DFT results

Y<sub>3</sub>AuAl<sub>3</sub>Ge<sub>2</sub> [P-62m, no. 189] by r²SCAN -> electrons per atom (filled shells, Y 4d) 2.2, band centre from the Fermi level (filled shells, Y 4d) -2.75 eV, electrons per atom (filled shells, Au 5d) 9.5, band centre from the Fermi level (filled shells, Au 5d) -6.27 eV, electrons per atom (filled shells, Al 3p) 2.2, band centre from the Fermi level (filled shells, Al 3p) -3.81 eV